Computed values

the reaction Ti(cyclo[CCHCHCHCHCH])(C6H6)* → Ti(C6H6)* + cyclo[CCHCHCHCHCH]* on Si-terminated C54-TiSi2(111); rev-vdW-DF2 (remark: the saddle has no imaginary mode on a rigid slab); Ti-C separation at the saddle point for the dissociating bond 2.90 Å; net Bader charge of the adsorbate at the transition state 0.15 e; ZPE correction to the forward barrier 0.00 eV
reaction Ti(CH3)Br3* + H* → TiBr3* + CH4* on Al-terminated Al3Ti(110); rev-vdW-DF2; Ti-C separation at the saddle point for the dissociating bond 2.30 Å; dTS(C-H), forming bond 1.54 Å; magnitude of the imaginary vibrational wavenumber at the saddle point, slab kept rigid 846 cm⁻¹; net Bader charge of the adsorbate at the transition state -1.52 e; ZPE correction to the forward barrier -0.01 eV
Ti(CH3)I3* → TiI3* + CH3* on Al-terminated γ-TiAl(110); rev-vdW-DF2; Ti-C separation at the saddle point for the dissociating bond 3.70 Å; magnitude of the imaginary vibrational wavenumber at the saddle point, slab kept rigid 60 cm⁻¹; net Bader charge of the adsorbate at the transition state -1.54 e; ZPE correction to the forward barrier -0.04 eV